Computed values

Crystal	Symmetry	System	Method	Remark	Be 1s BE shift due to initial-state effects, relative to the perfect lattice [eV]	Final-state contribution to the Be 1s core-level shift relative to the perfect crystal [eV]
wurtzite BeO	P63mc	vacancy of O next to a vacancy of O, charge 0, atom: Be with 2 O at 1.65 Å, 1.6 Å from the defect	r2SCAN ΔSCF	such values missed their lab check, which had only other elements; functionals differ on Be's initial-state shifts	0.27	-1.36